With DD-RSH-CAM, we obtain for Sb on Se's site in alpha-GeSe [Pnma] a nearest-neighbor Sb-Ge distance (charge state +1) of 2.71 Å and a Sb off-site displacement, q = +1 of 0.46 Å.